DFT results

rev-vdW-DF2 run on Si(001)-2×1 with all other surface sites capped by H, band of the rock of GeH3 bonded to Si (mixed with the motion of the slab's own bonds; 4 modes per cell) at the reacting site after the step Ge2H6(g) → GeH3* + GeH3* (at the two atoms of one dimer (bare Si and bare Si)), cell area 2.4 nm² (remark: not checked against measurements; the product may have lower forms) finished: IR intensity per cell with the field normal to the surface = 0.9 km/mol
r2SCAN+rVV10 run on α-cristobalite SiO2(101) with 4.9 single silanols per nm², band of the bend of OH bonded to Si (one mode per cell) at the reacting site before the step Hf-O-H* + SiCl4 → Hf-O-SiCl3* + HCl (earlier: HfCl4 binds at O-H and loses Cl as HCl, then H2O replaces the grafted group's Cl with OH, releasing HCl (three times)), 1.6 nm² cell (remark: not checked against measurements) finished: IR intensity per cell with the field normal to the surface = 34 km/mol
PBEsol run on clean β-Si3N4(0001) slab, band of the rock of CH3 bonded to N (mixed with the rock of CH3 bonded to C; the 3rd highest in wavenumber of 3 such; 3 modes per cell) at the reacting site after the step Hf(NEtMe)4 → Hf(NEtMe)3* + NEtMe*, cell area 1.5 nm² (remark: not checked against measurements; the product may have lower forms) finished: IR intensity per cell with the field normal to the surface = 1.1 km/mol
r2SCAN+rVV10 run on hydroxylated monoclinic HfO2(-111), with 2.3 terminal OH and 2.3 bridging OH per nm², band of the O-H stretch of hydrogen-bonded OH bonded to two Hf (the higher in wavenumber of 2 such; one mode per cell) at the reacting site before the step (O)2HfCl2* + H2O → (O)2HfCl(OH)* + HCl (earlier: HfCl4 binds at O-H and loses Cl as HCl, then the grafted group loses Cl as HCl to another O-H), 1.3 nm² cell (remark: not checked against measurements) finished: IR intensity per cell with the field normal to the surface = 16 km/mol
PBEsol run on OH-terminated α-Al2O3(0001) with 15.3 bridging OH nm⁻², band of the rock of CH3 bonded to O (6 modes per cell) at the reacting site after the step O-H* + Hf(OMe)4 → O-Hf(OMe)3* + MeOH, cell area 1.4 nm² (remark: not checked against measurements; the product may have lower forms) finished: IR intensity per cell with the field normal to the surface = 41 km/mol